According to HSE06, the (110) surface of CoGaGe [F-43m] (7.9 Å film) has a work function of 4.6 eV.
At the HSE06 level, Cu2Ni3Ge2(10-11) [R-3m] (d_slab = 10.1 Å) shows a work function of 4.7 eV.
At the HSEsol level, CoCrAs2(100) [Pmn2_1] (d_slab = 3.5 Å) shows a work function of 5.0 eV.
At the r²SCAN+rVV10 level, RhPt2Cu8(001) [C2/m] (d_slab = 11.1 Å) shows a work function of 4.7 eV.
At the HSE06 level, a (001) film of NiCu3 (~13 Å slab cut parallel to {10-10} of the hexagonal parent structure, with In occupying the outermost Cu sites) shows a work function of 4.2 eV.
At the optB86b-vdW level, Au2Ag(001) [I4/mmm] (d_slab = 12.3 Å) shows a work function of 5.2 eV.
According to HSE03, ScCoTiSi2(010) [C2/m] (d_slab = 3.9 Å) has a work function of 4.1 eV.
According to r²SCAN, μ-phase Ta6Ni7(10-11) (d_slab = 8.2 Å) has a work function of 4.3 eV.
According to HSE12s, Zr2Al3(110) [P4/m] (d_slab = 9.4 Å) has a work function of 3.6 eV.
According to PBEsol, Y3AgCu2(110) [P4/mmm] (d_slab = 7.4 Å) has a work function of 3.3 eV.
According to vdW-DF-cx, Hf4Mn(110) [I4/m] (d_slab = 10.9 Å) has a work function of 3.8 eV.
According to r²SCAN, ScTi3(001) [Cmcm] (d_slab = 9.3 Å) has a work function of 4.1 eV.